Computed values

Compound & Symmetry & System & Functional & ΔE_sub [eV] \\
\hline
trigonal ordered Sn0.3125Ge0.3125Si0.375 & P3m1 & Sb_{Ge} defect (site 5 of 5), 1 in 15 & PBEsol & 0.54 \\